Calculated properties

## bixbyite indium oxide (Ia3̄), complex of a Si-on-In substitution and a native O interstitial (Si(In)–Oᵢ), charge +1, on the In site with 6 O at 2.13 to 2.23 Å, atom: In with 6 O at 2.11 to 2.51 Å, 3.2 Å from the defect
r²SCAN results
Bader charge of In (ground state): 1.93 e
change in the Bader charge of In (from the perfect crystal): 0.00 e